FeMnCuO$_4$ (space group #91) by HSE06 hybrid DFT -> highest Fe on-site moment magnitude within atom-centered spheres 4.00 μB, highest Mn on-site moment magnitude within atom-centered spheres 2.92 μB, highest O on-site moment magnitude within atom-centered spheres 0.24 μB, highest Cu on-site moment magnitude within atom-centered spheres 0.22 μB
Au$_3$Ag$_2$S$_3$ (space group #5) by r2SCAN+rVV10 -> unscreened Drude plasma energy 2.11 eV, lowest of the three principal unscreened plasma energies 1.34 eV, position of the lowest plasmon resonance 11.13 eV, solar absorptance of an opaque sample 72 %, light transmittance τ$_v$ of a 10 nm layer 66 %, hyperbolic bandwidth 0.13 eV
Rh$_3$La$_7$ (space group #186) by r2SCAN meta-GGA -> 400–700 nm absorption cross section per volume of a sphere in water in the small-particle limit 18 μm²/μm³, 700–1350 nm absorption cross section per volume of a sphere in water in the small-particle limit 4.7 μm²/μm³
Sn$_4$Pt$_3$PdLa$_2$ (space group #115) by r2SCAN meta-GGA -> unscreened Drude plasma energy 4.28 eV, lowest of the three principal unscreened plasma energies 2.87 eV, position of the lowest plasmon resonance 12.49 eV, −Re(ε)/Im(ε) at a wavelength of 633 nm 0.13, solar absorptance of an opaque sample 43 %, light transmittance τ$_v$ of a 10 nm layer 35 %
Ti$_3$NiTe$_6$ (space group #148) by r2SCAN meta-GGA -> average volume per atom 24.6 Å^3/atom
SrGeVO$_5$ (space group #15) by r2SCAN+U -> Ge–O nearest-neighbor distance 1.76 Å, V–O nearest-neighbor distance 1.83 Å, Sr–O nearest-neighbor distance 2.51 Å
Ga$_7$Ag$_5$Y (space group #44) by r2SCAN meta-GGA -> reflectivity (450 nm) 67 %, reflectivity (550 nm) 68 %, reflectivity (633 nm) 70 %, reflectivity (650 nm) 71 %
SrAl(PO4)2 (space group P-3m1) by r2SCAN meta-GGA -> P–O nearest-neighbor distance 1.53 Å, Al–O nearest-neighbor distance 1.86 Å, Sr–O nearest-neighbor distance 2.69 Å